Calculated properties

rev-vdW-DF2//r2SCAN+rVV10 predicts that the reaction HfCl4 → HfCl3* + Cl* at a full inhibitor layer of 1-hexyne (bound by BuCCH → C6H9* + ½ H2; 5.4 per nm²), less one molecule per cell, on bare W(110) (1.48 nm² cell) (remark: not checked against measurements; other bonds change too) has a reaction energy with the products still adsorbed, referenced to the separated reactants of -0.10 eV.
HSE06-D3(BJ)//r2SCAN+rVV10 gives the reaction O-H* + (O)2HfCl2* → (O)3HfCl* + HCl (later ligand exchange; following O-H* + HfCl4 → O-HfCl3* + HCl and then O-H* + O-HfCl3* → (O)2HfCl2* + HCl; the grafted Hf is bonded to two O and one OH of the surface) on amorphous SiO2 with 4.1 OH per nm² (1.45 nm² cell) (remark: not checked against measurements; one patch of a glass that a learned potential made) an overall reaction energy, products separated of 1.30 eV, a ΔE_rxn (adsorbed products, before desorption) of 0.71 eV and an E_des of the gaseous product of 0.59 eV.
rev-vdW-DF2//r2SCAN+rVV10 predicts that the reaction Mo(CO)6 → Mo(CO)5* + CO at a full inhibitor layer of butylamine (bound by BuNH2 + OH* → C4H10N* + H2O; 3.6 per nm²), less one molecule per cell, on a-Al2O3 slab with 7.2 surface OH per nm² (1.11 nm² cell) (remark: not checked against measurements; one patch of a glass that a learned potential made; the slab has a lower form) has a reaction energy with the products still adsorbed, referenced to the separated reactants of 0.62 eV.
rev-vdW-DF2 gives the HCl(a) → Cl(a) + H(a) dissociation step on the Si-terminated CoSi2(111) facet (remark: not checked against measurements) an energy of reaction with all species adsorbed separately of -1.07 eV.